- lateral Cl diffusion within the coincidence-lattice interface of Rh(111) on N-terminated TiN(111), matched at 16:13 surface cells, rotated by 13.9°, TiN strained by -0.4% and -0.4%: RPBE (remark: the same calculation in r2SCAN missed its lab check; an idealized interface) energy barrier for migration along [$\bar{1}$01] of the pair formed by Cl on a Rh site and a Rh vacancy 1.67 eV, energy barrier for migration along [1$\bar{2}$1] of the pair formed by Cl on a Rh site and a Rh vacancy 1.67 eV